Computed values

ZrSiO4 in I41/amd, La on Zr's site next to a vacancy of O, charge 0, spin 1/2, about Cs symmetry, nucleus: Si with 3 O at 1.61 to 1.62 Å, with the most spin by DD-PBE0 on HSE06 geometries (remark: this charge is never the stable one) -> spin density integrated over the atom's Voronoi cell 0.548 electrons
beta-Si3N4 in P63/m, Hf on Si's site next to a vacancy of N, charge -2, spin 1/2, on the N site with 3 Si at a mean 1.74 Å, about Cs symmetry, nucleus: Si with 4 N at 1.68 to 1.75 Å, 3.03 Å from the atom with the most spin, mean of 2 alike by PBEsol on HSE06 geometries -> spin density integrated over the atom's Voronoi cell 0.003 electrons
Si, indium-nickel pair (In_Si–Ni_i), charge 0, spin 1/2, about Cs symmetry, nucleus: Ni with 5 Si at 2.27 to 2.37 Å and 1 In at 2.53 Å, part of the defect and with the most spin by r2SCAN on HSE06 geometries -> spin density integrated over the atom's Voronoi cell 0.241 electrons
β-Ga2O3 in C2/m, rhenium replacing gallium (Re_Ga), charge +2, spin 1, on the Ga site with 6 O at a mean 2.00 Å, about C1 symmetry, nucleus: Re with 6 O at 1.88 to 2.05 Å, part of the defect and with the most spin by DD-PBE0 on HSE06 geometries -> spin density integrated over the atom's Voronoi cell 1.510 electrons